First-principles data

the transition structure for gas-phase silyl-group transfer between SiBr4 and SiHCl3 to form SiBr3SiCl3 and HBr (reaction path with 2S+1 = 1) was studied in ωB97X-D3(BJ), where its length of the forming H–Br bond equals 1.82 angstrom and its Mayer bond order (MBO) of the H–Br bond being formed equals 0.30.